First-principles data

At the GGA-PBEsol level, K2Pb2Se3 (C2/m) shows a GH of 7.73 GPa, a Hill-averaged Young's modulus of 20.50 GPa, a Poisson's ratio from the Hill-averaged bulk and shear moduli of 0.327, a longitudinal wave velocity of the polycrystalline aggregate of 2.511 km s⁻¹ and an aggregate shear-wave velocity VS of 1.274 km s⁻¹. According to PET-OMAD-S (machine-learned potential), magnesium pyrovanadate (#12) has a GH of 42.63 GPa, a Hill-averaged Young's modulus of 113.3 GPa, a Poisson's ratio from the Hill-averaged bulk and shear moduli of 0.329, a longitudinal wave velocity of the polycrystalline aggregate of 7.133 km s⁻¹, an aggregate shear-wave velocity VS of 3.598 km s⁻¹ and an elastic Debye temperature θD of 524.1 K. According to rVV10, GeBiSe3 (#162) has a GH of 13.56 GPa, a Hill-averaged Young's modulus of 35.19 GPa, an elastic stiffness constant C11 of 69.02 GPa, an elastic stiffness constant C12 of 25.82 GPa, an elastic stiffness constant C13 of 14.82 GPa and an elastic stiffness constant C33 of 33.39 GPa. At the PET-OMAD-S (machine-learned potential) level, VNb2Mo5 (#139) shows a GH of 71.67 GPa, a Hill-averaged Young's modulus of 194.0 GPa, an elastic stiffness constant C11 of 366.8 GPa, an elastic stiffness constant C12 of 149.2 GPa, an elastic stiffness constant C13 of 147.4 GPa and an elastic stiffness constant C33 of 365.6 GPa. According to MACE-MPA-0 (machine-learned potential), LaLu2In (P4/mmm) has a GH of 23.85 GPa, a Hill-averaged Young's modulus of 61.07 GPa, an elastic stiffness constant C11 of 77.21 GPa, an elastic stiffness constant C12 of 20.79 GPa, an elastic stiffness constant C13 of 40.63 GPa and an elastic stiffness constant C33 of 58.07 GPa. According to MACE-MPA-0 (machine-learned potential), Ga3AlP2Sb2 (#25) has a GH of 32.80 GPa, a Hill-averaged Young's modulus of 83.85 GPa, a Poisson's ratio from the Hill-averaged bulk and shear moduli of 0.278, a Vickers hardness (empirical model) of 4.953 GPa, a longitudinal wave velocity of the polycrystalline aggregate of 4.861 km s⁻¹ and an aggregate shear-wave velocity VS of 2.694 km s⁻¹. At the MACE-MPA-0 (machine-learned potential) level, Cd2HgZnSe3S (Pmm2) shows a GH of 15.27 GPa, a Hill-averaged Young's modulus of 41.04 GPa, a maximum zone-centre phonon frequency ω_max of the modelled cell of 240.9 cm-1, a mixing energy relative to Cd2HgZnSe4 and Cd2HgZnS4 in the Pmm2 structure of 4.820 meV atom⁻¹, a Poisson's ratio from the Hill-averaged bulk and shear moduli of 0.344 and a longitudinal wave velocity of the polycrystalline aggregate of 3.345 km s⁻¹. At the PET-OMAD-S (machine-learned potential) level, NaKPdH2 (I4mm) shows a GH of 15.35 GPa, a Hill-averaged Young's modulus of 36.19 GPa, an elastic stiffness constant C11 of 33.63 GPa, an elastic stiffness constant C12 of 15.30 GPa, an elastic stiffness constant C13 of 9.10 GPa and an elastic stiffness constant C33 of 35.07 GPa. At the PET-OMAD-S (machine-learned potential) level, Mo4Ir3Rh (#139) shows a GH of 160.7 GPa, a Hill-averaged Young's modulus of 406.7 GPa, a maximum zone-centre phonon frequency ω_max of the modelled cell of 207.8 cm-1, a mixing energy relative to MoIr and MoRh in the P4/mmm structure of -3.612 meV atom⁻¹, a Poisson's ratio from the Hill-averaged bulk and shear moduli of 0.265 and a longitudinal wave velocity of the polycrystalline aggregate of 5.741 km s⁻¹. At the GGA-PBEsol level, Ag2AlBTeSe3 (#1) shows a GH of 20.71 GPa, a Hill-averaged Young's modulus of 54.99 GPa, a maximum zone-centre phonon frequency ω_max of the modelled cell of 556.1 cm-1, a mixing energy relative to Ag2AlBSe4 and Ag2AlBTe4 in the I-4 structure of 7.855 meV atom⁻¹, a Poisson's ratio from the Hill-averaged bulk and shear moduli of 0.328 and a longitudinal wave velocity of the polycrystalline aggregate of 3.750 km s⁻¹. According to r²SCAN, SrH4O2BrCl (#8) has a GH of 4.70 GPa, a Hill-averaged Young's modulus of 12.64 GPa, a maximum zone-centre phonon frequency ω_max of the modelled cell of 3629 cm-1, a Poisson's ratio from the Hill-averaged bulk and shear moduli of 0.344, a longitudinal wave velocity of the polycrystalline aggregate of 2.852 km s⁻¹ and an aggregate shear-wave velocity VS of 1.389 km s⁻¹. According to PET-OMAD-S (machine-learned potential), copper indium sulfide (#160) has a GH of 21.08 GPa, a Hill-averaged Young's modulus of 57.22 GPa, an elastic stiffness constant C11 of 110.9 GPa, an elastic stiffness constant C12 of 56.11 GPa, an elastic stiffness constant C13 of 37.32 GPa and an elastic stiffness constant C33 of 116.9 GPa. According to SevenNet-l3i5 (machine-learned potential), PbMg5Se6 (C2/m) has a GH of 30.96 GPa, a Hill-averaged Young's modulus of 78.75 GPa, a Poisson's ratio from the Hill-averaged bulk and shear moduli of 0.272, a longitudinal wave velocity of the polycrystalline aggregate of 4.473 km s⁻¹, an aggregate shear-wave velocity VS of 2.504 km s⁻¹ and an elastic Debye temperature θD of 294.0 K. According to GGA-PBEsol, Cd3PFI2 (#6) has a GH of 5.45 GPa, a Hill-averaged Young's modulus of 15.03 GPa, a Poisson's ratio from the Hill-averaged bulk and shear moduli of 0.380, a longitudinal wave velocity of the polycrystalline aggregate of 2.421 km s⁻¹ and an aggregate shear-wave velocity VS of 1.065 km s⁻¹. According to PET-OMAD-S (machine-learned potential), ScZrV2Sb2 (#107) has a GH of 44.74 GPa, a Hill-averaged Young's modulus of 119.4 GPa, an elastic stiffness constant C11 of 142.5 GPa, an elastic stiffness constant C12 of 114.4 GPa, an elastic stiffness constant C13 of 96.40 GPa and an elastic stiffness constant C33 of 183.3 GPa. According to MACE-MPA-0 (machine-learned potential), LaY3Fe4C4 (#107) has a GH of 48.37 GPa, a Hill-averaged Young's modulus of 123.3 GPa, an elastic stiffness constant C11 of 196.3 GPa, an elastic stiffness constant C12 of 34.82 GPa, an elastic stiffness constant C13 of 65.53 GPa and an elastic stiffness constant C33 of 110.6 GPa.